DFT (r2SCAN) gives tetragonal HfVNi₂Cu₂Al₂ (P-4m2) a N_5d(EF) of Hf in states/(eV·Hf atom) of 0.36, a N_3d(EF) of V in states/(eV·V atom) of 0.73, a N_3d(EF) of Ni in states/(eV·Ni atom) of 0.35, a N_3d(EF) of Cu in states/(eV·Cu atom) of 0.038 and a N_3p(EF) of Al in states/(eV·Al atom) of 0.14.

DFT (r2SCAN) predicts that ScMg (P4/nmm) has an unscreened Drude ħω_p of 3.85 eV, a minimum unscreened plasma energy over polarizations of 2.39 eV, a lowest volume plasmon energy Ep of 12.05 eV, a localized surface plasmon resonance quality factor −ε1/ε2 at 633 nm of 0.28, an αs (opaque sample) of 37 % and a visible light transmission (VLT) through a 10 nm film of 24 %.

DFT (r2SCAN) predicts that monoclinic Ag₂AuZn₆ (C2/c) has an average Bader charge of Ag of -0.31 e, an average Bader charge of Au of -0.86 e and an average Bader charge of Zn of 0.25 e.

r2SCAN+rVV10 gives triclinic PdS₂Cl₆ (P-1) a mh* (2° from a) of 1.2 m_0, a hole effective mass at 12° from the b axis of 16 m_0 and a hole effective mass at 10° from the normal to the ab plane of 37 m_0.

r2SCAN+rVV10 predicts that rhombohedral ordered HgTe₀.₈S₀.₂ (R3m) (remark: metallic, and in good metals electrons carry most of the heat) has a Pugh ratio (K/G) of 3.74, a longitudinal sound velocity of 2.79 km/s, a vt of 1.24 km/s, a vm of 1.40 km/s, a Debye temperature θD of 130 K and a theoretical minimum κL of 0.29 W/mK.

DFT (r2SCAN) predicts that SrNiSi (P21/c) has an elastic shear modulus of 29.7 GPa, an elastic modulus (E) of 74.9 GPa, a Poisson's ratio σ of 0.26, a theoretical density of 4.52 g/cm^3, a modulus of hydrostatic compression of 50.7 GPa and a universal anisotropy of 0.57.

DFT (r2SCAN) gives orthorhombic SrLa₃Au₂ (Pmc2₁) an E_f of -0.59 eV atom⁻¹.

DFT (r2SCAN) predicts that hexagonal Hf₄N₃S (P6₃/mmc) has an average Bader volume of Hf of 11.8 Å3, an average Bader volume of N of 12.2 Å3 and an average Bader volume of S of 19.3 Å3.

DFT (r2SCAN) gives monoclinic Cu₈Zn₃ (C2/m) a real relative permittivity (n² − k²) at 633 nm of -16 and an absorptive part ε2 of the complex permittivity for 633 nm light of 2.1.

DFT (r2SCAN) gives orthorhombic SrRh₂Ga₅ (Immm) a cell volume per atom of 18.5 Å3/atom.

DFT (r2SCAN) predicts that rhombohedral MgCu₃Ga₃ (R-3) has a cell volume per atom of 15.6 Å3/atom.

DFT (r2SCAN) gives Fe2NiPt5 (Pbam) a ρλ product along the least favorable axis of 11.9 ×10⁻¹⁶ Ω m² and a degree of transport spin polarisation of 39 %.

DFT (r2SCAN) gives trigonal Y₂ScAs₃ (P-3m1) an ε2 at 0.5 eV excluding the intraband (Drude) term of 1.7, an ε2 at 0.75 eV excluding the intraband (Drude) term of 0.23, an ε2 at 1 eV excluding the intraband (Drude) term of 3.6, an ε2 at 1.25 eV excluding the intraband (Drude) term of 13, an ε2 at 1.5 eV excluding the intraband (Drude) term of 14 and an ε2 at 2 eV excluding the intraband (Drude) term of 11.

r2SCAN+U predicts that orthorhombic TiNbO₄ (Cmmm) has an average Bader charge of Ti of 2.25 e, an average Bader charge of Nb of 2.75 e and an average Bader charge of O of -1.25 e.

r2SCAN+U shifted to the HSE06 gap gives Ca3CoO6 (C2) a theoretical E_onset − Eg of 0.02 eV, a direct absorption onset at α = 10 μm⁻¹ of 1.83 eV, a direct absorption coefficient at 589 nm of 23 per μm and an ideal PCE at 0.5 μm absorber thickness (direct transitions only) of 30.5 %.

r2SCAN+rVV10 predicts that monoclinic BiICl₄ (C2/c) has a closest I–Cl contact distance of 2.57 Å and a closest Bi–Cl contact distance of 2.64 Å.